DFT results

r2SCAN+rVV10 run on triclinic Co2O2(OH)2·H2O (P1) finished: enthalpy of formation = -1.20 eV atom⁻¹
PBE0 run on cubic Lu3Ga2B3O12 (Ia-3d) finished: mean atomic volume = 9.3 Å³/atom
PBE run on LuBeSi (P63/mmc) finished: crystallographic density D_x = 7.19 g cm⁻³, signed distance to the hull of all other phases (positive above) = -66 meV/atom, cohesive energy of the solid = 4.77 eV atom⁻¹, electronic density of states at the Fermi level N(E_F) = 0.39 per eV per atom
r2SCAN run on triclinic Na3Cu2OsO6 (P-1) finished: mean atomic volume = 10.9 Å³/atom
r2SCAN run on cubic LiCoNiSn (F-43m) finished: net magnetic moment μ = 0.00 μB/atom
PBE run on orthorhombic Cs5GdSe4 (Pmmn) finished: net magnetic moment μ = 0.70 μB/atom
r2SCAN run on monoclinic Mn3S4 (C2/m) finished: net magnetic moment μ = 0.00 μB/atom
r2SCAN+rVV10 run on tetragonal LiLaOTe (P4/nmm) finished: crystallographic density D_x = 5.62 g cm⁻³, cohesive energy of the solid = 5.33 eV atom⁻¹